Calculated properties

Formula & Theory & Optical dielectric constant calculated with r2SCAN \\
\hline
trigonal NaLiSO$_4$ & r2SCAN & 2.25 \\